crystal	symmetry	system	functional	remark	highest zone-center phonon frequency [cm-1]
In3Al2AsSb4	R3m	under 1 GPa	PBEsol	without LO-TO splitting	351